First-principles data

1. monoclinic zirconia [No. 14], Mg atom occupying a Zr lattice site paired with a Cl atom occupying an O lattice site, charge 0, spin 1/2, on the O site with 3 Zr at a mean 2.09 Å, about C1 symmetry, nucleus: Zr with 7 O at 2.05 to 2.33 Å, 2.15 Å from the atom with the most spin: PBEsol on HSE06 geometries (remark: this charge is never the stable one) quadrupole interaction constant eQV_zz/h for zirconium-91 24.2 MHz, net unpaired spin inside the atomic Voronoi polyhedron -0.009 electrons
2. CdCl₂ (top)/ZrSe₂ (bottom) bilayer with antiparallel alignment and AbC AcB stacking, sites lettered from the bottom, anions in capitals, strained to a common lattice: optB86b-vdW (remark: not checked against measurements) absolute VBM position (referenced to the vacuum above) -5.684 eV, energy of the conduction band bottom with the top-side vacuum level set to zero -5.218 eV
3. 2H-aluminum nitride, Re atom occupying an Al lattice site, net spin 2 μB at charge +2 and 1 μB at charge +1: DFT-r2SCAN mass-weighted structural difference ΔQ = (Σ m_i ΔR_i²)^½ between charge states +2 and +1 2.34 amu^½ Å, largest shift in atomic position between the relaxed +2 and +1 charge states 0.15 Å
4. orthorhombic ZrSi₂ (zirconium disilicide) [No. 63], Sc atom occupying a Si lattice site, the lowest of the inequivalent sites: RPBE on r²SCAN geometries (remark: not checked against measurements) heat of solution of scandium (references: bulk Sc and bulk Si) 0.81 eV
5. bare (0001) face of Ru, one impact of a neutral 25 eV Ar atom, incident along the normal, on a line that passes 0.77 Å from Ru at the top and 1.30 Å from Ru 2.0 Å below the top, slab at 0 K, at the moment of the greatest force on the projectile: RPBE on r²SCAN geometries (remark: not checked against measurements; one trajectory, not a mean) potential energy relative to the slab at rest and the projectile at infinity 16.46 eV
6. gas-phase ligand exchange Co(Me-amd)2 + AlCl3 → Co(Me-amd)Cl + Al(Me-amd)Cl2, Me-amd: N,N'-dimethylacetamidinate: ωB97X-D3(BJ) length of the newly formed Co–Cl bond in the first product 2.15 Å, Mayer bond order (MBO) of the newly formed Co–Cl bond in the first product 1.01, Hirshfeld partial charge on the Co atom of the first product 0.39 e, r(Al–N) for the bond formed in the second product 1.90 Å, Mayer bond index for the Al-N bond formed in the second product 1.46, Hirshfeld partial charge q(Al) in the second product 0.46 e
7. pristine rutile TiO₂(110) surface, band of the Mo-O stretch of O bonded to Mo (one mode per cell) at the reacting site after the step MoO2Cl2 → MoO2Cl* + Cl*, 1.1 nm² cell: rev-vdW-DF2 (remark: the product may have lower forms) mean bond distance of the stretching bonds 1.681 Å
8. RuO₄* → RuO₃* + O* on Ru/Si-terminated RuSi(110) (CsCl-type) with 6.2 Cl per nm² already adsorbed, 0.97 nm² cell: rev-vdW-DF2 (remark: the saddle has no imaginary mode on a rigid slab; the surface itself rearranges; the layer rearranges into a higher form than its reference, and a lower one may exist; the search may have missed a lower arrangement of the layer) ruthenium-oxygen distance in the activated complex (bond being broken) 2.37 Å, transition-state net Bader charge of the adsorbate -4.44 e, ZPE correction to the forward barrier -0.02 eV
9. a-SiO₂ with OH coverage of 4.1 nm⁻², C atom (in a molecule with no bond to the surface; bonded to 3 H and C) of intact adsorbed HNEtMe, coverage 0.69 per nm²: HSE06 ΔSCF on r²SCAN+rVV10 geometries (remark: its lab check passed, but had no case like this; one small patch, and a learned potential made the glass; the surface is metastable, as it has a lower form; at best metastable, as a reacted form is lower) C 1s BE (vs. E_vac of the adsorbate-free surface, one-point calibration to experiment) 290.14 eV
10. ZnSe:Br (F-43m, [Br] = 1.4×10²¹ cm⁻³, 6.25% of the Se sublattice), periodic array of neutral dopants, at the undoped r2SCAN lattice, no spin-orbit coupling: TASK on r²SCAN geometries (remark: the same calculation in HSE06 missed its lab check) optical bandgap increase with E_F raised rigidly in the undoped host bands to give the same electron count 1.339 eV, electron optical mass (pristine host, rigid-band model, same carrier concentration) 0.431 m_e, unscreened plasmon energy of the undoped host at matched electron density in the rigid-band approximation (RBA) 2.10 eV
11. zinc-blende Al₀.₇₅Sc₀.₂₅N co-doped with 8.33% Si on the cation sublattice and 8.33% C on the anion sublattice, stress-free, one quasi-random Al32Sc12Si4C4N44 cell: HSE06 on r²SCAN+rVV10 geometries (remark: this method missed its lab check) theoretical E_g (counting any defect levels) 3.01 eV
12. adsorbed N atom on the bare (100) surface of TaC, coverage 0.78 per nm²: rev-vdW-DF2 (remark: the same calculation in r2SCAN+rVV10 missed its lab check) adsorption energy (negative if bound) -5.46 eV, adsorption energy relative to ½ N₂ -0.30 eV
13. low-density a-InGaZnO₄ model with ρ = 5.53 g·cm⁻³, hydroxyl's O at interstitial H (charge +1): HSE06 ΔSCF on r²SCAN geometries (remark: a learned potential made the glass; without the cell's charged background, about 0.2 eV higher per unit of positive charge; some sites aren't minima in HSE06; some sites include a lasting rearrangement of the glass) O 1s core-level shift (CLS) averaged over 37 sites and referenced to the mean O binding energy in the defect-free film 1.57 eV, ΔBE(O 1s) relative to the O mean in the defect-free film (min of 37 sites) 0.58 eV, highest O 1s core-level shift among 37 sites, relative to the mean O 1s binding energy of the defect-free film 2.64 eV, mean core-level binding-energy shift ΔE_B of O 1s (7 sites bonded to 1 Ga and 2 Zn, zero at the O average of the defect-free film) 1.93 eV, site-averaged O 1s CLS in 2-fold indium coordination (6 sites, site BE minus mean O BE in the defect-free film) 1.30 eV
14. C diffusion along the coincidence interface of Cu(111) with O-terminated α-quartz SiO2(0001), matched at 4:1 surface cells, rotated by 0°, SiO2 strained by 2.8% and 2.8%: DFT-PBEsol (remark: the same calculation in r2SCAN missed its lab check; an idealized interface) E(substitutional C) − E(most stable C state there) 0.00 eV, relative energy of interstitial C, referenced to the most stable C state there 0.61 eV
15. reaction of AlH(CH₃)Cl with HCl to form AlHCl₂ and CH₄ in the gas phase: ωB97M-V//ωB97X-D3(BJ) heat of reaction ΔH at 298 K -152.2 kJ mol⁻¹, Gibbs free energy of reaction at 100 °C and 1 bar -145.0 kJ mol⁻¹, Gibbs free energy of reaction at 200 °C and 1 bar -143.2 kJ mol⁻¹, Gibbs free energy of reaction at 300 °C and 1 bar -141.2 kJ mol⁻¹, Gibbs free energy of reaction at 400 °C and 1 bar -139.0 kJ mol⁻¹
16. amorphous Ga-Zn oxide (Ga:Zn = 5:1), Ga atom (bonded to 5 O; 3.23 Å from the defect) at interstitial H (charge -1; as H on metal; nearest metals Ga at 1.6 Å, Ga at 1.7 Å, Ga at 2.8 Å, Ga at 3.0 Å and Ga at 3.1 Å): DFT-r2SCAN (remark: such values missed their lab check; a learned potential made the glass; usually not the lowest form at this charge) quadrupole interaction constant C_Q of the ⁷¹Ga nucleus 14.9 MHz, electric field gradient asymmetry parameter 0.84